{"formula": "Ta solute at the Rh Σ5(310)[001] STGB (fcc)", "case": "solute in place of Rh, solute density per area 4.38 nm⁻²", "xc": "r²SCAN", "shortest tantalum-rhodium distance [Å]": 2.64, "Bader charge of the Ta solute [e]": 1.64, "normal expansion relative to the clean grain boundary [Å]": 0.09}